Simulation summary

Within r2SCAN+rVV10, a-Ge40Sb13Se24S23 (remark: a learned potential made the glass) is found to have a density of 4.517 g/cm³, a Young's modulus of 33.557 GPa, a mean coordination of 2.950, a mean bond length of 2.468 Å and a formation energy of -0.123 eV/atom.